Computed values

Crystal, System, Theory, C_Q(⁶⁹Ga) [MHz], Atomic spin population (Voronoi partitioning) [electrons]
GaN (gallium nitride), "nearest-neighbor Mn_Ga–B_Ga pair, charge 0, spin 2, about C1 symmetry, nucleus: Ga with 4 N at 1.93 to 1.96 Å, 3.28 Å from the atom with the most spin", r2SCAN on HSE06 geometries, 2.04, 0.013